{"compound": "TiN(111), with a full layer of O in the places of the next N, and H on one O in three", "system": "inhibitor layer of bis(dimethylamino)dimethylsilane (bound by SiMe2(NMe2)2 + H* → SiC4H12N* + C2H7N), 1.62 nm² cell", "method": "RPBE//r2SCAN+rVV10", "remark": "r2SCAN+rVV10 missed its lab check on layers' densities and losses; sensitive to the site; some protons have moved; this layer may not form", "number of molecules per unit area at saturation (until sites run out or further molecules gain over 1.3 eV less than the first) [molecules per nm²]": 1.2}
{"compound": "Cu", "space_group": "Fm-3m", "system": "Zn migration by the vacancy mechanism, path: the lowest for long-range travel, on Cu's site, paired with a vacancy of Cu", "method": "PBEsol", "remark": "a rival form or path lies close; this method missed its lab check", "migration barrier at a hydrostatic volumetric strain of -1.5% [eV]": 0.844, "migration barrier at a hydrostatic volumetric strain of +1.5% [eV]": 0.795, "diffusion barrier with -2% equibiaxial strain applied in the (111) plane (most favourable orientation) [eV]": 0.859, "diffusion barrier with +2% equibiaxial strain applied in the (111) plane (most favourable orientation) [eV]": 0.762, "minimum hopping barrier among orientations at ε = -1% under uniaxial stress σ ∥ [100] [eV]": 0.791, "minimum hopping barrier among orientations at ε = +1% under uniaxial stress σ ∥ [100] [eV]": 0.763}
{"compound": "β-Si3N4(0001) functionalized with NH2 at 6.0/nm² and NH at 6.0/nm²", "system": "band of the umbrella of CH3 bonded to N (mixed with the antisymmetric deformation of CH3 bonded to Si; 2 modes per cell) at the reacting site after the step N-H* + SiMe2(NMe2)2 → N-SiMe2(NMe2)* + HNMe2, in-plane cell area of 1.5 nm²", "method": "PBEsol", "remark": "not checked against measurements; the product may have lower forms; rough, from few k-points", "per-cell infrared absorption intensity summed over x and y in the surface plane [km/mol]": 3.4}
{"compound": "nitrogen incorporated in place of oxygen in an amorphous oxide of In, Ga and Zn in the atomic ratio 1:4:1", "system": "on a threefold O site with Ga neighbors at 1.85, 1.91 and 2.01 Å in the pristine host, Fermi energy at the conduction band edge, with respect to ½N2 and ½O2", "method": "HISS", "remark": "a learned potential made the glass; not checked against measurements, and a related check on crystals missed; a single hole may be bound too weakly; one site in one model", "charged-state formation energy (q = 0) [eV]": 4.47}
{"compound": "gaseous SiFI⁺", "system": "doublet, cation of: fluoroiodosilylene", "method": "ωB97X-D3(BJ)", "distance between the silicon and fluorine atoms [angstrom]": 1.554, "distance between the silicon and iodine atoms [angstrom]": 2.329, "θ(F–Si–I) [degrees]": 120}
{"compound": "gas-phase electron-impact dissociative ionization e + CH3OO → O2⁺ + CH3 + 2e", "system": "parent molecule: methylperoxyl radical", "method": "PBE0-D3(BJ)//ωB97X-D3(BJ)", "remark": "not checked against measurements", "thermochemical reaction threshold ΔE(0 K) [eV]": 13.63}
{"compound": "three-step thermal ALD of Al3Ta with Ta(CH3O)5, Al(CH3)3 and H2 pulses, in that order, on Al-terminated Al3Ta(110)", "system": "doses: 10 Pa for 2 s then 100 Pa for 10 s then 100 Pa for 10 s, with 5 s purges", "method": "a mean-field microkinetic model on r2SCAN+rVV10//rev-vdW-DF2 (worse than guessing on published processes)", "remark": "this model missed its lab check; the model has no sink for the precursor's carbon, so any that stays limits growth; saturation is unsure, as dense layers rebuild the surface; no growth of Al3Ta, with solid TaC favoured; that may be false, as this functional puts deposition too far uphill; not yet steady", "net growth per cycle (GPC) of Al at 100 °C [atoms/nm²]": -0.019, "net growth per cycle (GPC) of Ta at 100 °C [atoms/nm²]": 0.00, "net growth per cycle (GPC) of Al at 200 °C [atoms/nm²]": 0.039, "net growth per cycle (GPC) of Ta at 200 °C [atoms/nm²]": 0.081}
{"compound": "reaction Ir(CH2CHCHCH2)(Cp)* → Ir(cyclo[CCHCHCHCH])(CH2CHCHCH2)* + H* on Ir(211)", "method": "rev-vdW-DF2", "remark": "this method puts whole depositions too far uphill", "ΔE_rxn (species adsorbed separately) [eV]": -1.86}
{"compound": "TiSi(210) surface", "space_group": "#62", "system": "outer planes as cut: Ti2/Ti2/Si2/Si2 at depths of 0.0/0.5/0.6/2.3 Å, axes: 6.5 × 3.6 × 5.0 Å", "method": "r2SCAN+rVV10//rev-vdW-DF2", "remark": "not checked against measurements", "γ_surf (at mid-range chemical potentials) [J/m^2]": 3.28}
{"compound": "W(110) (clean surface)", "system": "reaction [C2H5O]* + HfI4 → I* + [C2H5O]HfI3 at a full inhibitor layer of ethanol (bound by EtOH → C2H5O* + ½ H2; 6.7 per nm²), at a gas pressure of 10 Pa, in a 1.48 nm² simulation cell", "method": "transition-state theory on r2SCAN+rVV10", "remark": "not checked against measurements; a lower path may exist; from a constrained structure, not a true saddle; with estimated vibrations", "kB T² d ln k/dT for the reaction from the adsorbed state at 250 °C [eV]": 0.53, "lg(A/s⁻¹) for the forward reaction of the adsorbed reactant, T = 250 °C": 12.1, "log10 of the rate constant from the adsorbed state in s⁻¹ at 250 °C": 7.0, "log10 of the back-reaction rate constant in s⁻¹ at 250 °C": 5.6, "base-10 logarithm of the reactive sticking coefficient, 250 °C": -5.9}
{"compound": "gaseous Ru(EtCp)Et(CO)2", "system": "name: dicarbonyl(ethyl)(ethylcyclopentadienyl)ruthenium", "method": "binary-encounter-Bethe (BEB) theory on Hartree-Fock orbitals with an ωB97M-V threshold", "remark": "not checked against measurements; Hartree-Fock's electronic state may differ from DFT's", "electron-impact total ionization cross section (TICS) at 50 eV [Å²]": 28.3, "electron-impact total ionization cross section (TICS) at 70 eV [Å²]": 30.6, "electron-impact total ionization cross section (TICS) at 100 eV [Å²]": 30.3, "electron-impact total ionization cross section (TICS) at 200 eV [Å²]": 24.7, "electron-impact total ionization cross section (TICS) at 500 eV [Å²]": 14.8, "electron-impact total ionization cross section (TICS) at 1000 eV [Å²]": 9.04}
{"compound": "the reaction Mo(C6H6)2* → Mo(cyclo[CCHCHCHCHCH])(C6H6)* + H* on Mo(110) precovered with 4.6 H per nm²", "system": "1.75 nm² cell", "method": "RPBE//rev-vdW-DF2", "remark": "any barrier to entering the layer is left out", "transition-state level on the energy profile, with the gas-phase reactant as zero [eV]": 0.72}